First-principles data

## In4Al2N3As3 (No. 156), external pressure of 1.5 GPa
r2SCAN meta-GGA results
calculated band gap: 0.00 eV